DFT results

Q: What does r2SCAN give for Ba2CrNbS5O in I4mm (remark: not the ground state)?
A: The calculated band gap is 0.0 eV.